DFT results

PBE predicts that a neutral arsenic-on-gallium antisite in ordered Ga₀.₅Al₀.₅As (space group P2/m, #10) (relative to the pure elements, supercell of 32 atoms) (remark: doubtful: it includes the strain energy of another functional's geometry) has an E_form of 1.53 eV.